Simulation summary

formula & case & theory & remark & result \\
\hline
reaction of Ni(tmeda)Cl$_2$ with Cl in the gas phase to form Ni(CH$_3$N(CH$_3$)CH$_2$CHN(CH$_3$)CH$_3$)Cl$_2$ + HCl & tmeda: tetramethylethylenediamine & ωB97M-V//ωB97X-D3(BJ) & this method missed its lab check on activation energies; spin-contaminated; part of the path wasn't followed, so the barrier may be higher & enthalpy of the doublet transition state relative to the separated reactants at 298 K -31.6 kJ/mol \\
gas-phase protolysis SiH3N(CH3)2 + (CH3)3CNH2 → SiH2(N(CH3)2)(NHC(CH3)3) + H2 & - & PW6B95-D3(BJ)//ωB97X-D3(BJ) & the same calculation in ωB97M-V missed its lab check on activation energies & enthalpic barrier at 298 K from infinitely separated reactants along the singlet reaction path 130.5 kJ/mol \\
reaction of Ti(CH$_3$)Cl$_3$ with N$_2$H$_4$ to form Ti(NH$_2$NH)Cl$_3$ and CH$_4$ in the gas phase & - & CCSD(T)//ωB97X-D3(BJ) & the same calculation in ωB97M-V missed its lab check on activation energies; its basis overbinds saddles with such heavy atoms, so the barrier is probably too low & enthalpic barrier at 298 K from infinitely separated reactants along the singlet reaction path 20.0 kJ/mol \\
gas-phase protolysis MnCp2 + HI → MnCpI + CpH & - & r²SCAN-D4//ωB97X-D3(BJ) & the same calculation in ωB97M-V missed its lab check on activation energies; a ground state's spin is unsure & activation enthalpy at 298 K (from separated reactants, sextet path) 0.5 kJ/mol \\